| crystal | space group | case | theory | work function φ [eV] |
|---|---|---|---|---|
| PdBaAs₂(010) surface | Cmcm, #63 | - | DFT (r2SCAN) | 3.96 |
| LaMg4Al2 | Cmmm | (151) surface | DFT (r2SCAN) | 3.78 |
| Zr₂Te(101̄2) surface | P6₃/mmc, #194 | - | DFT (r2SCAN) | 3.78 |
| InGeTe₂(101̄1) surface | R3̄m, #166 | - | r2SCAN+rVV10 | 4.35 |
| molybdenum triboride(202̄5) surface | R3̄m, #166 | - | DFT (PBEsol) | 4.92 |
| AgBi3 | Imm2 | (010) surface | r2SCAN+D4 | 4.04 |
| CoFe(111) surface | Fd3̄m, #227 | - | DFT (r2SCAN) | 4.05 |
| GdHg5 | P-62m | (10-10) surface | DFT (r2SCAN) | 4.03 |
| Hf₃InN₂(101̄2) surface | P6₃/mmc, #194 | - | DFT (LDA) | 3.65 |
| beta-thorium disilicide(101̄0) surface | - | - | DFT (r2SCAN) | 4.39 |
| Pt₃Ca₅(411) surface | I4/mcm, #140 | - | r2SCAN+rVV10 | 2.99 |
| Y5Co2Te2 | Cmcm | (021) surface | DFT (r2SCAN) | 2.80 |
| Ni₂LaP₂(102) surface | I4/mmm, #139 | spin-restricted | DFT (r2SCAN) | 4.05 |
| Pb₃Zr₅Si(101̄0) surface | P6₃/mcm, #193 | - | DFT (r2SCAN) | 4.22 |
| Y₅Te₄Se(110) surface | I4/m, #87 | - | r2SCAN+rVV10 | 3.03 |
| Ta4W | I4/m | (110) surface | DFT (r2SCAN) | 3.86 |